Simulation summary

MgIn2N2 (space group R-3m)
functional: HSE06
calculated least direct gap: 1.18 eV
calculated band gap with spin-orbit coupling: 1.11 eV

Al2SiSe (space group I-42d, no. 122)
functional: HISS
calculated band gap by HISS: 2.03 eV
calculated excess of the least direct gap over the band gap by HISS: 0.20 eV

BaAs2P (space group C2/m), (201) surface
functional: r2SCAN
work function: 3.92 eV

CoGa6Ge2 (space group P-62m, no. 189)
functional: r2SCAN
remark: with most of the surface rearranged
elongation of the equilibrium shape: 1
flatness of the equilibrium shape: 1.09
mean surface energy of the equilibrium shape: 0.529 J/m²
formation energy of a 5 nm particle: 0.141 eV per atom
sphericity of the equilibrium shape: 0.95

Sc5Pb3 (space group P6_3/mcm, no. 193), (11-22) face
functional: r2SCAN
work function: 3.67 eV

Yb4Ni2C5 (space group Pmm2), (101) surface
functional: the study of a molecule's splitting in DFT (r2SCAN, on a path from the gas that only a learned potential relaxed)
remark: on the YbNi2 side of (101)
barrier to splitting gaseous H2 in r2SCAN: 0 eV

AgCuHgSnTe4 (space group I-4, no. 82), (213) face
functional: r2SCAN+rVV10
surface energy: 0.45 J/m2

luzonite-type InGa3P4 (space group P-43m), (310) surface
functional: r2SCAN
surface energy: 1.00 J/m2

Ti5N2 (space group C2/c)
functional: RPBE
adsorption energy of H by RPBE: -1.10 eV

CaZnO2 (space group Pnma, no. 62)
functional: HSE06
calculated band gap: 3.72 eV

LiGaMo2O8 (space group P-1), (10-1) surface
functional: r2SCAN+rVV10
remark: about 0.5 eV more on a face of like energy
semilocal electron affinity: 4.70 eV
semilocal ionisation energy: 8.43 eV

Zr4AlC2 (space group Cmcm, no. 63)
functional: r2SCAN
net moment: 0.00 μB/atom

Ba7SrTi8O24 (space group I4mm), Al on Ti's site
functional: the study of a defect (r2SCAN, against HSE06's band edges)
defect's formation energy in mid-gap, under the growth that favours it: 0.29 eV

Ta5W2 (space group R-3m)
functional: r2SCAN
remark: 60% if the elements aren't told apart
share of the equilibrium shape on its main form of face: 36 %

Sr2Ga3 (space group Cmcm, no. 63)
functional: r2SCAN
net moment: 0.00 μB/atom

CaGa4 (space group I4/mmm, no. 139)
functional: r2SCAN
net moment: 0.00 μB/atom

Ga2AlSb3 (space group I-4m2, no. 119)
functional: an optimally tuned hybrid (PBE-based)
tuned share of exact exchange at short range: 25.8 %
spread of the Wannier function that it's tuned on: 3.95 Å²

NdNiGa4 (space group Cmcm, no. 63), (010) face
functional: r2SCAN
adsorption energy of whole H2S in r2SCAN: -0.83 eV

rubidium tetraperoxomolybdate(VI) (space group P2_1/c, no. 14)
functional: r2SCAN+rVV10
density: 3.86 g/cm³
energy above competing phases: 262 meV/atom
cohesive energy: 3.99 eV/atom

SnSe3 (space group P2_1/m, no. 11), (10-1) face
functional: r2SCAN+rVV10
work function: 4.20 eV

beta-strontium uranate
functional: r2SCAN
density: 7.22 g/cm³
energy above competing phases: 19 meV/atom
cohesive energy: 6.54 eV/atom

MgMo2O4 (space group Fd-3m, no. 227), (100) face
functional: r2SCAN+U
surface energy: 1.68 J/m2

CuGa2Te4 (space group I-42m, no. 121), neutral vacancy on the copper sublattice (V(Cu))
functional: r2SCAN+rVV10
change of the net moment by a vacancy: 0.72 μB

Ir4Zn3Si (space group I4/mmm, no. 139), (100) face
functional: r2SCAN
work function: 5.03 eV

Y2Te4O11 (space group C2/c, no. 15)
functional: HSE06
net moment: 0.00 μB/atom

B-type samaria, (010) face
functional: G₀W₀@r2SCAN, with the vacuum from r2SCAN
remark: 4f levels left out
ionisation energy by G0W0: 5.89 eV
electron affinity by G0W0: 0.01 eV

alpha-iron(III) oxide (space group R-3c, no. 167)
functional: r2SCAN
energy of formation: -1.69 eV/atom
lab value: formation enthalpy = -824.2 kJ/mol, or -1.708 eV/atom (haematite, 298.15 K)

alpha-lithium praseodymium tungstate
functional: r2SCAN
energy of formation: -2.73 eV/atom

Ba4HfO6 (space group R-3c, no. 167), site: Ba1
functional: an estimate of Ce³⁺'s light (r2SCAN+U ΔSCF and a learned potential's force constants, scaled to measurement)
estimated energy of Ce³⁺'s 5d-4f emission: 1.92 eV

Hg8Cd3WTe12 (space group P1, no. 1), (101) face
functional: r2SCAN+rVV10
remark: perhaps lowered by a distortion
surface energy: 0.29 J/m2

Mn13Fe3 (space group Amm2, no. 38), (010) face
functional: r2SCAN
surface energy: 1.80 J/m2

LaB2C (space group R-3m)
functional: r2SCAN, Reuss's bound at 300 K
Reuss bulk modulus at 300 K by r2SCAN: 135.2 GPa